First-principles data

Calculations on Ag₃In₂Sn (Cmcm) with r²SCAN yield an imaginary part of the interband dielectric function at 0.5 eV of 64, an imaginary part of the interband dielectric function at 0.75 eV of 49, an imaginary part of the interband dielectric function at 1 eV of 42, an imaginary part of the interband dielectric function at 1.25 eV of 39, an imaginary part of the interband dielectric function at 1.5 eV of 35 and an imaginary part of the interband dielectric function at 2 eV of 19. With r²SCAN, we obtain for SrPtCuAl₅ (Imm2) an imaginary part of the interband dielectric function at 0.5 eV of 26, an imaginary part of the interband dielectric function at 0.75 eV of 35, an imaginary part of the interband dielectric function at 1 eV of 29, an imaginary part of the interband dielectric function at 1.25 eV of 27, an imaginary part of the interband dielectric function at 1.5 eV of 24 and an imaginary part of the interband dielectric function at 2 eV of 24. With r²SCAN, we obtain for CaLaCuAl (F4̄3m) an imaginary part of the interband dielectric function at 3 eV of 6.0 and an imaginary part of the interband dielectric function at 5 eV of 5.8. Calculations on luzonite Cu₃AsS₄ with r²SCAN yield an imaginary part of the interband dielectric function at 3 eV of 9.6 and an imaginary part of the interband dielectric function at 5 eV of 5.6.